formula & space group & system & method & shear modulus (VRH average) [GPa] & modulus of elasticity (Hill average) [GPa] & ν$_{VRH}$ & polycrystalline P-wave velocity [km s⁻¹] & S-wave velocity of the polycrystalline material [km s⁻¹] & elastic Debye temperature θ$_{D}$ [K] \\
\hline
NaNi$_{2}$In$_{2}$ & C2/m & lattice parameters set to SrNi$_{2}$In$_{2}$ values & PET-OMat-S (machine-learned potential) & 16.22 & 41.87 & 0.291 & 3.125 & 1.696 & 201.7 \\